DFT results

CaRh4Zr3 (R-3m) / r²SCAN / intensity reflection coefficient at 450 nm: 39 % / intensity reflection coefficient at 550 nm: 44 % / intensity reflection coefficient at 633 nm: 49 % / intensity reflection coefficient at 650 nm: 49 %
Br4Fr2Tl (I4/mmm) / r2SCAN+rVV10 / volume-normalized absorption cross section of a small nanosphere in water (400–700 nm): 5.8 μm²/μm³ / volume-normalized absorption cross section of a small nanosphere in water (700–1350 nm): 14 μm²/μm³